Al2As2In2NP (C2, monoclinic)
functional: r2SCAN meta-GGA
density of states within about 0.4 eV of the Fermi level: 0.054 states/eV per atom
energy relative to the Pmm2 order: -42.86 meV/atom